Formula; Space group; Functional; Result
Ce₂Ni₂Sn; Immm, orthorhombic; r²SCAN; "absorption cross section per unit volume of a small sphere in water from 400 to 700 nm 14 μm²/μm³; absorption cross section per unit volume of a small sphere in water from 700 to 1350 nm 4.7 μm²/μm³"
C12H14Cl2Te; P-1; r2SCAN+rVV10; "number of electrons in occupied 2p states per C atom 3.2; number of electrons in occupied 1s states per H atom 0.7; occupied H 1s band center relative to the valence band maximum -4.69 eV; number of electrons in occupied 5s states per Te atom 1.7; occupied Te 5s band center relative to the valence band maximum -10.74 eV; number of electrons in occupied 5p states per Te atom 2.9"